First-principles data

| crystal | symmetry | method | result |
|---|---|---|---|
| C₁₄H₁₅NO₂S | P-1, no. 2 | r2SCAN+rVV10 shifted to the HSE06 gap | refractive index in the long-wavelength limit 1.75; ion-clamped dielectric constant 3.06; n at 589 nm 1.79; long-wavelength birefringence 0.250; birefringence value (Δn) at λ = 589 nm 0.283; Abbe number 26 |
| pentaborane(11) | P2₁/c, no. 14 | r2SCAN+rVV10 shifted to the HSE06 gap | refractive index in the long-wavelength limit 1.65; ion-clamped dielectric constant 2.72; n at 589 nm 1.67; long-wavelength birefringence 0.092; birefringence value (Δn) at λ = 589 nm 0.101; Abbe number 43 |
| Ac2 Ce1 Rb3 Te6 | C2/m, no. 12 | r2SCAN+rVV10 shifted to the HSE06 gap | refractive index in the long-wavelength limit 2.17; ion-clamped dielectric constant 4.70; n at 589 nm 2.27; long-wavelength birefringence 0.096; birefringence value (Δn) at λ = 589 nm 0.121; direct absorption edge (α = 1 μm⁻¹) 3.73 eV |
| Fr1 Li2 P1 | Pmmn, no. 59 | r2SCAN+rVV10 shifted to the HSE06 gap | refractive index in the long-wavelength limit 2.46; ion-clamped dielectric constant 6.07; n at 589 nm 2.90; long-wavelength birefringence 0.242; birefringence value (Δn) at λ = 589 nm 0.554; direct absorption edge (α = 1 μm⁻¹) 1.70 eV |
| InAlCr2O6 | R3 | r2SCAN+U shifted to the HSE06 gap | refractive index in the long-wavelength limit 2.05; ion-clamped dielectric constant 4.19; n at 589 nm 2.09; long-wavelength birefringence 0.006; birefringence value (Δn) at λ = 589 nm 0.004; Abbe number 31 |
| Cr1 F1 Mo1 O4 | P4/nmm, no. 129 | r2SCAN+U shifted to the HSE06 gap | refractive index in the long-wavelength limit 2.04; ion-clamped dielectric constant 4.18; n at 589 nm 2.11; long-wavelength birefringence 0.209; birefringence value (Δn) at λ = 589 nm 0.239; Abbe number 23 |
| C8H4F3NO3 | Pnma | r2SCAN+rVV10 shifted to the HSE06 gap | refractive index in the long-wavelength limit 1.76; ion-clamped dielectric constant 3.11; n at 589 nm 1.83; long-wavelength birefringence 0.446; birefringence value (Δn) at λ = 589 nm 0.527; Abbe number 14 |
| Ba2 Ca1 Cu1 F14 Ga2 | C2/c, no. 15 | r2SCAN shifted to the HSE06 gap | refractive index in the long-wavelength limit 1.47; ion-clamped dielectric constant 2.15; n at 589 nm 1.47; long-wavelength birefringence 0.011; birefringence value (Δn) at λ = 589 nm 0.012; Abbe number 120 |
| Cs5 Np1 S6 | C2/m, no. 12 | r2SCAN shifted to the HSE06 gap + spin-orbit coupling | refractive index in the long-wavelength limit 2.16; ion-clamped dielectric constant 4.65; n at 589 nm 2.21; long-wavelength birefringence 0.023; birefringence value (Δn) at λ = 589 nm 0.046; direct absorption edge (α = 1 μm⁻¹) 1.74 eV |
| C₇H₆Br₂N₄Zn | P2₁/c, no. 14 | r2SCAN+rVV10 shifted to the HSE06 gap | refractive index in the long-wavelength limit 1.79; ion-clamped dielectric constant 3.19; n at 589 nm 1.83; long-wavelength birefringence 0.158; birefringence value (Δn) at λ = 589 nm 0.175; Abbe number 27 |
| Cr1 P1 Se3 | P-1, no. 2 | r2SCAN+rVV10 shifted to the HSE06 gap | refractive index in the long-wavelength limit 3.56; ion-clamped dielectric constant 12.7; n at 589 nm 3.72; long-wavelength birefringence 1.135; birefringence value (Δn) at λ = 589 nm 1.001; direct absorption edge (α = 1 μm⁻¹) 0.89 eV |
| C₁₀H₁₅CuN₃O₄ | P-1, no. 2 | r2SCAN+rVV10 shifted to the HSE06 gap | refractive index in the long-wavelength limit 1.65; ion-clamped dielectric constant 2.74; n at 589 nm 1.68; long-wavelength birefringence 0.185; birefringence value (Δn) at λ = 589 nm 0.196; Abbe number 32 |